Relaxed structures from a DFT study of interstitial C near the interface of SiO2 on 4H-SiC(1-100)

They can include metastable forms and reference structures, such as a clean host or a free molecule. Learned potentials proposed many of the starting structures, and made any amorphous part.

A periodic cell (C161H8O138Si224, charge +2), relaxed in HSE06:
531
Lattice="12.3112 10.0772 0 -12.3112 10.0772 0 -0.1149 0.7693 25.09" pbc="T T T"
C 4.61 7.191 0.138
Si -4.692 5.034 0.198
Si 4.53 5.278 0.173
C 7.773 7.075 0.191
C -7.706 7.189 0.2
C 1.476 7.18 0.208
H -9.278 10.03 0.2
H 3.037 10.035 0.172
Si -4.679 15.246 0.194
Si 4.505 15.351 0.201
Si 1.483 5.289 0.311
C -4.681 7.101 0.327
Si 1.475 15.37 0.328
C 1.49 17.261 0.256
Si -1.561 5.128 0.382
C -1.594 7.021 0.365
Si -1.562 15.226 0.369
C -1.565 17.117 0.382
Si 6.168 7.769 1.048
Si 3.022 2.789 1.125
C -3.168 4.553 1.143
Si 3.058 7.762 1.113
Si 3.022 12.861 1.126
C -3.157 14.62 1.145
C -6.235 14.655 1.055
C 6.069 14.65 1.051
Si -0.014 2.642 1.171
Si -3.128 2.675 1.249
C -0.013 4.536 1.18
C 3.032 4.681 1.185
Si -9.284 7.767 1.167
Si -6.299 7.812 1.234
Si -0.016 7.762 1.181
Si 9.215 7.758 1.207
C -9.272 9.632 1.223
C -0.083 9.635 1.2
C 3.041 9.63 1.193
C -6.156 9.655 1.218
C -3.121 9.663 1.219
C 6.168 9.656 1.162
C 9.194 9.658 1.19
Si -0.019 12.729 1.167
Si 6.088 12.737 1.155
Si -6.214 12.775 1.157
Si -3.131 12.781 1.246
C -0.01 14.613 1.188
C 3.03 14.755 1.203
Si -0.034 17.839 1.204
C -0.076 19.719 1.209
Si -3.021 7.821 1.278
C 1.529 2.091 2.041
Si 1.504 10.271 2.048
Si 4.591 10.272 2.026
C -7.764 12.186 2.013
C 1.526 12.162 2.03
C 4.543 12.178 2.01
C -1.57 2.087 2.083
Si -10.82 10.275 2.064
Si -7.746 10.299 2.069
Si -4.654 10.282 2.14
Si -1.569 10.279 2.129
Si 7.663 10.259 2.1
Si 10.721 10.261 2.11
C -4.68 12.165 2.085
C -1.571 12.161 2.08
C 7.629 12.163 2.079
C 6.147 7.119 2.847
Si -6.211 5.209 2.911
Si -3.139 5.209 2.947
Si 6.109 5.221 2.88
C -6.194 7.112 2.934
C -0.035 7.103 2.935
C 3.048 7.141 2.905
Si -3.133 15.293 2.929
C 3.044 17.216 2.944
Si -0.028 5.201 2.959
Si 3.043 5.255 2.95
C -3.123 7.109 2.958
Si -0.031 15.279 2.962
Si 3.035 15.327 2.969
C -3.106 17.188 2.954
C -0.028 17.18 2.957
Si -1.573 2.702 3.849
Si 1.51 2.71 3.826
C -4.673 4.596 3.812
C -1.589 4.595 3.819
C 1.508 4.6 3.842
C 4.581 4.606 3.806
Si 1.515 7.749 3.824
Si 7.66 7.735 3.816
Si -7.745 7.759 3.846
Si 4.601 7.752 3.779
C -10.817 9.638 3.837
C -7.728 9.645 3.834
C 1.496 9.636 3.822
C 4.592 9.641 3.803
Si -7.746 12.796 3.811
Si -4.663 12.791 3.848
Si -1.572 12.787 3.848
Si 1.509 12.783 3.822
Si 4.564 12.78 3.809
Si 7.647 12.777 3.845
C -4.671 14.675 3.806
C -1.586 14.67 3.823
C 4.579 14.673 3.814
Si -1.569 17.81 3.848
Si 1.499 17.827 3.848
Si -4.661 7.748 3.858
Si -1.553 7.74 3.857
C -4.648 9.627 3.874
C -1.576 9.623 3.868
C 7.665 9.625 3.851
C 10.732 9.624 3.861
C 1.507 14.672 3.852
Si -0.038 0.187 4.736
C -0.034 2.085 4.713
Si -9.278 10.269 4.723
Si -6.198 10.273 4.736
Si -0.027 10.265 4.736
Si 3.046 10.26 4.703
Si 6.12 10.262 4.713
Si 9.199 10.258 4.742
C -9.272 12.163 4.705
C -6.205 12.162 4.696
C -3.113 12.159 4.723
C -0.033 12.159 4.711
C 3.038 12.156 4.701
C 6.106 12.157 4.693
C 9.196 12.159 4.721
Si -3.107 10.266 4.757
Si -4.657 5.225 5.607
Si -1.578 5.225 5.607
Si 1.503 5.229 5.621
Si 4.584 5.231 5.586
C -7.726 7.122 5.604
C -4.647 7.117 5.608
C -1.571 7.115 5.612
C 1.506 7.122 5.602
C 4.593 7.126 5.565
C 7.663 7.12 5.589
Si -4.657 15.306 5.592
Si -1.579 15.305 5.605
Si 1.499 15.303 5.629
Si 4.581 15.301 5.601
C -1.57 17.195 5.614
C 1.505 17.198 5.621
Si -0.04 2.708 6.49
Si 3.037 2.709 6.479
C -3.11 4.595 6.484
C -0.047 4.598 6.496
C 3.048 4.599 6.493
Si -6.185 7.747 6.496
Si -3.105 7.747 6.507
Si -0.031 7.744 6.508
Si 3.056 7.743 6.482
Si 6.128 7.746 6.473
C -9.273 9.632 6.491
C -6.185 9.633 6.493
C -3.1 9.633 6.513
C -0.033 9.631 6.5
C 3.042 9.631 6.477
C 6.126 9.633 6.479
C 9.208 9.633 6.505
Si -6.193 12.786 6.468
Si -3.106 12.787 6.5
Si -0.04 12.786 6.49
Si 3.036 12.78 6.477
Si 6.118 12.779 6.466
Si 9.204 12.781 6.5
C -6.197 14.672 6.463
C -3.112 14.674 6.482
C -0.048 14.674 6.5
C 3.046 14.671 6.499
C 6.115 14.668 6.469
Si -3.11 17.822 6.495
Si -0.039 17.821 6.513
Si 3.045 17.821 6.507
C -0.037 19.709 6.503
C -7.729 12.156 7.326
C 4.582 12.154 7.324
C -1.566 2.089 7.396
C 1.49 2.082 7.357
Si -10.813 10.265 7.386
Si -7.73 10.263 7.367
Si -4.643 10.267 7.383
Si -1.561 10.269 7.406
Si 1.504 10.263 7.38
Si 4.584 10.259 7.356
Si 7.666 10.263 7.374
Si 10.745 10.267 7.402
C -4.652 12.158 7.352
C -1.565 12.166 7.396
C 1.491 12.156 7.356
C 7.658 12.157 7.351
C 6.14 7.118 8.238
Si -6.193 15.304 8.234
Si 6.118 15.301 8.242
Si -3.104 5.228 8.269
Si -0.053 5.227 8.285
Si 3.05 5.224 8.283
C -6.17 7.116 8.253
C -3.101 7.121 8.272
C -0.041 7.119 8.285
C 3.058 7.118 8.264
Si -3.106 15.307 8.264
Si -0.055 15.304 8.286
Si 3.049 15.299 8.29
C -3.105 17.2 8.266
C -0.043 17.196 8.291
C 3.056 17.194 8.28
Si 1.482 2.699 9.128
C -4.658 4.595 9.094
C 1.486 4.589 9.145
Si 4.619 7.732 9.14
Si 7.671 7.749 9.149
C -7.718 9.615 9.125
C -4.631 9.633 9.147
C 4.593 9.616 9.117
C 7.678 9.634 9.14
Si -7.722 12.783 9.081
Si -4.651 12.787 9.122
Si 1.482 12.775 9.128
Si 4.589 12.781 9.08
Si 7.66 12.784 9.122
C -4.659 14.673 9.09
C 1.484 14.665 9.147
Si -1.562 2.713 9.188
C -1.586 4.605 9.209
C 4.604 4.595 9.162
Si -7.693 7.732 9.152
Si -4.638 7.749 9.159
Si -1.581 7.749 9.189
Si 1.511 7.744 9.153
C -10.815 9.63 9.158
C -1.555 9.638 9.178
C 1.498 9.63 9.154
C 10.754 9.639 9.176
Si -1.562 12.792 9.188
C -1.588 14.683 9.208
C 4.604 14.67 9.166
Si -1.586 17.827 9.186
Si 1.507 17.821 9.16
C -9.263 12.123 9.905
C -6.204 12.147 9.95
C 3.048 12.123 9.905
C 6.106 12.146 9.95
Si -9.255 10.227 10.011
Si 3.058 10.227 10.007
Si -6.185 10.265 9.994
Si -3.095 10.275 10.049
Si 6.126 10.264 9.989
Si 9.214 10.274 10.046
C -3.118 12.157 10.014
C 9.193 12.157 10.015
C -0.018 2.099 10.105
Si -0.024 10.271 10.089
C -0.017 12.175 10.106
Si -0.026 20.35 10.088
Si -4.663 5.234 10.842
Si -4.664 15.313 10.837
Si 1.48 5.235 10.914
C -7.645 7.112 10.931
C -4.63 7.133 10.936
C 1.516 7.125 10.926
C 4.665 7.113 10.921
C 7.679 7.134 10.928
Si 1.479 15.313 10.916
C 1.517 17.204 10.93
Si 4.647 5.22 10.975
Si -1.595 5.256 11.018
C -1.601 7.15 10.991
Si -1.596 15.336 11.015
Si 4.647 15.296 10.98
C -1.603 17.229 10.988
Si -9.278 12.775 11.602
Si 3.033 12.777 11.602
C 3.032 4.585 11.731
Si -6.244 12.753 11.702
Si 6.067 12.751 11.703
C 3.032 14.665 11.734
C -3.192 4.563 11.776
Si 3.11 7.695 11.766
Si -6.135 7.805 11.831
Si -0.03 7.762 11.807
Si 6.174 7.805 11.824
C -9.237 9.567 11.788
C 3.074 9.568 11.786
C -6.172 9.678 11.756
C -3.088 9.697 11.837
C 6.138 9.678 11.752
C 9.221 9.697 11.833
Si -3.102 12.764 11.785
Si 9.208 12.761 11.788
C -6.104 14.626 11.843
C -3.192 14.642 11.771
C 6.207 14.624 11.845
Si -0.031 17.844 11.802
Si 3.108 17.772 11.774
Si -0.013 2.751 11.924
C -0.046 4.647 11.921
Si -3.136 7.821 11.872
C -0.018 9.626 11.885
Si -0.014 12.832 11.923
C -0.047 14.729 11.921
Si -3.14 17.898 11.867
C -0.018 19.706 11.882
Si -7.719 10.28 12.642
Si 4.592 10.279 12.64
C 1.615 12.13 12.648
C -7.797 12.169 12.572
C -4.708 12.199 12.624
C 4.513 12.168 12.574
C 7.602 12.197 12.626
C 1.615 2.049 12.65
C -1.578 2.087 12.708
Si -10.738 10.22 12.69
Si 1.573 10.224 12.688
Si -4.662 10.334 12.665
Si 7.647 10.33 12.665
C -1.577 12.168 12.707
Si -1.547 10.297 12.793
Si 10.763 10.293 12.791
O -3.616 4.943 13.127
O -3.613 15.018 13.123
O 3.281 6.921 13.214
O 3.278 17 13.224
O -0.076 7.099 13.305
O -0.067 17.189 13.3
Si 2.988 5.332 13.436
O 6.384 7.502 13.449
Si 2.986 15.409 13.44
O -5.923 7.507 13.458
O -3.337 7.569 13.502
Si -5.152 14.521 13.502
Si 7.156 14.521 13.505
O -3.341 17.641 13.494
Si 0.083 5.505 13.608
Si 0.083 15.596 13.602
H -1.647 2.478 13.732
H -1.647 12.559 13.731
O 2.127 2.527 13.927
O 2.125 12.605 13.926
O -4.997 12.911 13.86
O 7.313 12.911 13.863
H -7.678 9.831 14.047
H 4.632 9.829 14.045
Si -8.543 12.857 14.106
Si 3.766 12.854 14.108
O 1.565 5.247 14.179
O -10.56 9.706 14.218
O -4.7 9.728 14.18
O 1.743 9.729 14.221
O 7.608 9.721 14.177
O 1.56 15.323 14.179
O 4.005 4.403 14.304
Si -4.651 8.103 14.327
Si 7.657 8.094 14.323
O 4.002 14.478 14.309
O 10.833 9.836 14.365
O -1.48 9.852 14.373
O -5.67 5.121 14.84
O -0.917 5.085 14.802
O -5.657 15.198 14.839
O -0.926 15.21 14.796
O -8.093 12.159 15.464
O 4.213 12.154 15.466
O 2.808 7.741 15.727
Si 1.781 9.003 15.66
Si 1.783 19.076 15.667
O 2.804 17.809 15.775
O -4.643 7.829 15.923
O 7.665 7.811 15.915
Si -1.106 9.42 15.892
Si -1.113 19.485 15.889
O 0.254 8.536 15.953
O 0.257 18.613 15.961
Si -0.941 14.759 16.344
O -1.271 3.084 16.44
Si -0.952 4.667 16.361
O 5.108 6.414 16.431
O -1.213 13.161 16.355
Si -6.177 15.238 16.362
Si 6.122 15.231 16.363
O -7.214 6.406 16.459
O -2.33 8.669 16.604
O -2.335 18.725 16.588
O -9.995 10.097 16.747
Si -8.29 7.53 16.838
Si 4.017 7.526 16.795
O 2.303 10.083 16.762
O -0.79 10.685 16.837
O 11.5 10.682 16.818
Si -8.085 12.917 16.892
Si 4.227 12.906 16.897
O -6.806 13.869 16.942
O 5.514 13.852 16.945
O 2.972 3.842 17.069
O 0.47 4.91 17.132
O -2.158 5.428 17.102
O -7.65 9.03 17.076
O 4.653 9.024 17.054
O 2.989 13.929 17.07
O 0.481 15.002 17.119
O -2.152 15.472 17.114
O -4.865 5.264 17.233
Si -3.779 8.337 17.229
Si 8.53 8.323 17.223
O -4.855 15.323 17.238
Si -0.575 12.136 17.422
Si -0.601 2.028 17.463
O 0.952 2.404 17.697
Si 3.628 10.14 17.704
Si -8.678 10.16 17.696
O 0.972 12.503 17.707
Si 1.556 3.902 17.814
Si 1.571 14.008 17.813
O 4.207 11.641 17.912
O -8.088 11.654 17.907
Si -3.498 5.517 17.992
O -4.489 9.612 17.996
O 7.811 9.602 17.968
Si -3.492 15.583 18.006
O 3.303 7.101 18.193
O -3.612 7.125 18.332
O -3.609 17.192 18.325
O 3.342 17.198 18.26
O -1.254 2.171 18.929
O -1.269 12.349 18.864
O -3.441 4.369 19.157
O -9.055 9.627 19.183
O 3.277 9.574 19.187
O -3.426 14.431 19.167
O 1.871 14.437 19.343
O 1.848 4.296 19.353
Si 3.495 7.999 19.523
Si -4.189 10.19 19.505
Si 8.064 10.181 19.489
Si -8.912 8.062 19.572
O -2.595 9.801 19.572
O 9.64 9.806 19.624
O 7.907 11.842 19.745
O -4.347 11.831 19.813
O 5.002 7.754 20.019
O -0.198 8.278 20.01
O -7.437 7.845 20.211
Si -3.699 13.314 20.33
Si 8.562 13.287 20.274
O -0.542 18.297 20.336
Si -1.297 9.407 20.44
Si -0.956 12.317 20.449
Si -1.018 2.195 20.527
O -5.151 9.289 20.536
O 7.102 9.313 20.509
O 2.159 17.754 20.503
O 2.37 7.549 20.573
Si -1.59 19.481 20.747
Si 1.238 4.36 20.84
O -0.573 10.786 20.846
Si 1.267 14.475 20.835
O 0.179 3.155 21.02
O 0.481 5.805 20.975
Si 0.824 7.389 20.955
O 0.238 13.243 20.981
O 0.463 15.873 21.019
O -2.411 2.801 21.086
Si -6.13 8.086 21.098
Si 6.19 8.057 21.055
O 11.557 10.764 21.062
O -2.34 12.845 21.091
Si 0.672 17.476 21.058
O -5.31 6.677 21.262
O 6.998 6.668 21.28
O 7.744 14.19 21.414
O -4.459 14.232 21.473
O -2.037 8.725 21.692
O 2.441 4.155 21.94
O 9.74 8.96 21.945
O 2.474 14.27 21.936
Si -4.464 5.573 22.084
O -2.923 6.227 22.176
Si -4.457 15.704 22.187
O -3.025 16.49 22.39
O 0.628 7.954 22.464
O 5.454 8.335 22.467
O -6.723 8.33 22.608
O 0.647 17.992 22.58
Si -2.453 7.653 22.709
O -4.104 8.348 23.111
O -9.348 8.942 23.146
O 2.933 8.998 23.128
Si -2.903 17.969 23.076
Si 2.741 4.509 23.487
Si 2.747 14.606 23.49
Si 1.4 8.799 23.607
Si -7.821 8.916 23.642
Si 4.482 8.926 23.588
O -4.865 5.547 23.683
O -11.52 10.31 23.715
O 0.729 10.295 23.679
O 4.992 10.482 23.729
O -4.969 15.525 23.73
Si 1.417 18.872 23.664
O 4.088 5.416 23.76
O -7.334 10.476 23.772
O 4.096 15.525 23.773
O 1.451 5.421 23.903
O 8.023 8.238 23.908
O -4.667 10.871 23.948
O -1.841 10.907 23.913
O 7.657 10.986 23.872
O 10.501 10.957 23.911
O 1.463 15.509 23.918
H -1.648 5.511 24.049
O -1.718 8.077 24.049
H -1.617 15.573 24.052
O -1.643 18.206 24.074
C -4.519 8.185 24.209
Si -0.321 1.037 24.581
O 2.854 3.268 24.571
Si -0.34 11.113 24.575
Si -6.155 11.182 24.61
Si 6.18 11.189 24.558
Si -3.238 11.288 24.642
Si 9.077 11.286 24.615
O 2.865 13.361 24.566
O -0.093 2.656 24.783
O -0.12 12.726 24.776
O -6.33 12.783 24.774
O 5.966 12.803 24.755
O -3.257 12.895 24.832
O 9.077 12.915 24.828
